First-principles data

r²SCAN predicts that an O atom (bonded to 2 In and 2 Zn; 3.63 Å from the defect) at an O vacancy holding one H (charge -1; as H on metal; the missing O was bonded to 1 In, 1 Ga and 1 Zn; nearest metals Zn at 1.5 Å, In at 2.1 Å, Ga at 2.5 Å, Zn at 3.3 Å and Zn at 3.4 Å) in amorphous In-Ga-Zn-O (In:Ga:Zn = 5:1:3) (remark: such values missed their lab check; a learned potential made the glass; it may ionize in a larger cell; metals trap two of the electrons, and in HSE06 such forms are almost never as stable as charge +1) has a C_Q(¹⁷O) of 3.95 MHz and an electric-field-gradient (EFG) asymmetry η of 0.50.

r²SCAN predicts that an O vacancy with added S near the interface of amorphous ZrO2 on amorphous Al2O3 (0.1 Å into the amorphous Al2O3 from interface 1) (remark: one site in one model; shallow levels aren't counted; the passivant doesn't stay bonded at the defect; includes a wider rearrangement of the stack; a more oxidized form may be more stable) has a thermodynamically stable charge state with E$_F$ at the valence band maximum of amorphous ZrO$_2$ of 6 e and a q at E$_F$ = E$_{CBM}$ of amorphous ZrO$_2$ of 0.00 e.

HSE06 predicts that a P$_{Si}$-N$_{O}$ pair in HfSiO$_4$ in I4$_1$/amd (charge +1, spin 1/2, about Cs symmetry, nucleus: N with 1 P at 1.63 Å and 2 Hf at 2.24 to 2.32 Å, part of the defect and with the most spin) has a smallest-magnitude principal value of the ¹⁴N hyperfine tensor of -13.3 MHz, a ¹⁴N principal hyperfine coupling constant (middle by magnitude) of -14.8 MHz, a ¹⁴N HFC tensor principal value of greatest magnitude of 102 MHz and a core-polarization contribution to the ¹⁴N isotropic hyperfine coupling constant of -38.3 MHz.

r²SCAN+rVV10 predicts that H2O2 adsorbed on bare hexagonal La2O3(0001) (coverage 0.83 per nm², intact) (remark: at best metastable, as a reacted form is lower in r2SCAN+rVV10) has a deformation energy of the substrate of 0.15 eV, an E$_{def}$(adsorbate) of 0.13 eV, an interaction energy of adsorbate and substrate frozen in their adsorbed geometries of -1.30 eV, a nonlocal dispersion contribution to the adsorption energy of -0.18 eV, a change in vibrational zero-point energy (ZPE) due to adsorption of 0.05 eV and a highest harmonic ν̃ of the adsorbate of 2854 cm^-1.